First-principles data

formula; symmetry; system; method; B_0 [GPa]; measured
La4ScGa3O12; P-1; on the lattice of La4AlGa3O12; DFT-HSE06; 220; -
Mg2AsSb3; Cmc21; -; SevenNet-l3i5 (machine-learned potential); 35; -
MnCo2Pd; P3m1; -; PET-OMat-S (machine-learned potential); 102; -
wurtzite MgS; P63mc; -; DFT-r2SCAN; 61; MgS (Fm-3m): bulk modulus = 78.9 GPa
Mg3PtPd8; R-3m, No. 166; -; PET-OMAD-S (machine-learned potential); 144; -
Ba6Zn2AgIn3; Immm, No. 71; -; PET-OMat-S (machine-learned potential); 23; -
La2TaPt4Si3; P-4m2, No. 115; -; PET-OMat-S (machine-learned potential); 141; -
NiCo6Ge; P-6m2, No. 187; -; PET-OMat-S (machine-learned potential); 181; -
Hg8SeTe7; Pmm2; -; DFT-PBEsol; 43; -
L10 VIr; P4/mmm; -; GAM; 258; -
Ag2AuIn; P4/mmm, No. 123; on the lattice of Ni2AuIn; DFT-r2SCAN; 344; -
Fe7Pd; Pmmm, No. 47; -; MACE-MPA-0 (machine-learned potential); 182; -
NaHgN3O6; R3, No. 146; -; MACE-MPA-0 (machine-learned potential); 14; -
W2Ta3Ni; P4/mmm, No. 123; -; PET-OMat-S (machine-learned potential); 219; -
Rb2LiMnH6; P-3m1, No. 164; -; DFT (LDA); 20; -
BaLiSi; P63/mmc, No. 194; -; DFT-PBEsol; 29; -